First-principles data

Within optB86b-vdW, IrPtTaZn in I-4m2 is found to have a volume of 15 A^3/atom.